DFT results

Q: What does r²SCAN+rVV10 on rev-vdW-DF2 geometries give for an ordered monolayer of the thiol C18H38S (R-SH → RS* + ½ H2, R = octadecyl) on bare W(110) (4.04 molecules per nm², 2 per cell) (remark: this kind of calculation missed its lab check; such changes were mostly too negative)?
A: The change in work function on coating is -2.30 eV.

Q: What does r²SCAN+rVV10 on rev-vdW-DF2 geometries give for an ordered monolayer of the phosphonic acid C11H23O3P (R-PO(OH)2 → RPO3H* + H*, R = undec-10-enyl, H* on a surface anion) on clean GaN(10-10) surface (3.04 molecules per nm², 1 per cell) (remark: this kind of calculation missed its lab check; such changes were mostly too negative; protons moved, so the layer isn't quite the equation's product)?
A: The change in work function on coating (the step in the vacuum level, with no band bending) is 0.82 eV.